Calculated properties

1. Mn5BeTe6 (Cm, #8): DFT (PBEsol) (remark: not the ground state) Voigt–Reuss–Hill shear modulus 12.05 GPa, E_Hill 32.62 GPa, frequency of the highest optical mode at Γ in the computed cell 406.2 cm^-1, highest spin magnetic moment among all atomic sites 4.405 Bohr magnetons, formation energy referenced to the F-43m phases of BeTe and MnTe 9.124 meV atom⁻¹, Poisson's ratio (Hill) 0.354
2. CoPt2Ni (110) surface (P4/mmm, #123), 3.8 Å thin film: EAM (force field) surface energy per unit area 2.61 J/m^2
3. NiNbP2 (P63/mmc, #194): vdW-DF2 (remark: doubtful: it includes the strain energy of another functional's geometry) formation enthalpy -0.48 eV atom⁻¹
4. Sc2S3 (Fddd), (010) surface, 7.7 Å film: HSE06 hybrid DFT ionisation energy 6.08 eV